{"formula": "AlMe2Cl adsorbed on fluorinated monoclinic HfO2(-111), with 18.3 F per nm²", "case": "intact molecule, surface coverage 0.76 nm^-2", "xc": "ωB97M-V//r2SCAN+rVV10", "remark": "not checked against measurements; counts from the monomer, though the vapour can be largely dimers; the surface is metastable, as it has a lower form; a bond of the surface opens", "adsorption energy (negative if bound) [eV]": -1.49}